crystal & space group & case & theory & remark & result \\
\hline
TaNi4IrCuTe2 & C2/m & (100) surface & DFT-r2SCAN & on (100), next to Cu & r2SCAN H$_2$O(g) dissociative chemisorption barrier 1.74 eV; r2SCAN activation energy for dissociation of adsorbed H$_2$O 2.14 eV; r²SCAN transition state energy for dissociative chemisorption of H$_2$O 1.74 eV; r2SCAN dissociative adsorption energy of H$_2$O (adjacent fragments) 1.05 eV \\
Ni$_7$Cu$_4$Si & Pmmm, no. 47 & (120) slab & DFT-r2SCAN & on (120), next to Ni & r2SCAN H$_2$O(g) dissociative chemisorption barrier 0.41 eV; r2SCAN activation energy for dissociation of adsorbed H$_2$O 0.86 eV; r²SCAN transition state energy for dissociative chemisorption of H$_2$O 0.41 eV; r2SCAN dissociative adsorption energy of H$_2$O (adjacent fragments) -1.08 eV \\
Cr$_3$O$_5$ & Cmcm, no. 63 & (1$\bar{1}$0) slab & the study of a molecule's splitting in DFT (r2SCAN, on a path from the gas that only a learned potential relaxed) & on (1−10) & r2SCAN H$_2$O(g) dissociative chemisorption barrier 0.00 eV \\
IrPt$_8$Zn$_2$Al & P4/mmm, no. 123 & (113) slab & DFT-r2SCAN & on (113), with the saddle 0.03 eV below the gas & r2SCAN H$_2$O(g) dissociative chemisorption barrier 0.00 eV \\
BaCa$_2$Ru$_2$O$_7$ & Cmc2$_1$, no. 36 & (100) slab & DFT-r2SCAN & on (100), with the saddle 1.06 eV below the gas & r2SCAN H$_2$O(g) dissociative chemisorption barrier 0.00 eV \\
Ta4V3B4C4 & Immm & (001) surface & DFT-r2SCAN & on (001), O next to Ta, H to C and Ta & r2SCAN H$_2$O(g) dissociative chemisorption barrier 0.08 eV; r2SCAN activation energy for dissociation of adsorbed H$_2$O 0.68 eV; r²SCAN transition state energy for dissociative chemisorption of H$_2$O 0.08 eV \\
TaNbAuC & R$\bar{3}$m, no. 166 & (0001) slab & DFT-r2SCAN & on (0001), next to Au & r2SCAN H$_2$O(g) dissociative chemisorption barrier 1.00 eV; r2SCAN activation energy for dissociation of adsorbed H$_2$O 1.31 eV; r²SCAN transition state energy for dissociative chemisorption of H$_2$O 1.00 eV; r2SCAN dissociative adsorption energy of H$_2$O (adjacent fragments) 0.71 eV \\
Sc6Rh8Pb3 & P3m1 & (0001) surface & DFT-r2SCAN & on the Sc side of (0001), with the saddle 1.04 eV below the gas & r2SCAN H$_2$O(g) dissociative chemisorption barrier 0.00 eV \\
Ta3Ga2B4 & Immm & (001) surface & DFT-r2SCAN & on (001), with the saddle 0.09 eV below the gas & r2SCAN H$_2$O(g) dissociative chemisorption barrier 0.00 eV \\
Ni$_{13}$Pt$_{11}$ & P$\bar{3}$m1, no. 164 & (0001) slab & DFT-r2SCAN & on the Ni3Pt side of (0001), with the saddle 0.21 eV below the gas & r2SCAN H$_2$O(g) dissociative chemisorption barrier 0.00 eV \\
Ba$_4$Sn$_2$RuO$_{10}$ & I4/mmm, no. 139 & (001) slab & DFT-r2SCAN & on (001), with the saddle 0.72 eV below the gas & r2SCAN H$_2$O(g) dissociative chemisorption barrier 0.00 eV \\
LiPt$_2$Cu$_3$ & Pmmm, no. 47 & (113) slab & DFT-r2SCAN & on (113), with the saddle 0.09 eV below the gas & r2SCAN H$_2$O(g) dissociative chemisorption barrier 0.00 eV \\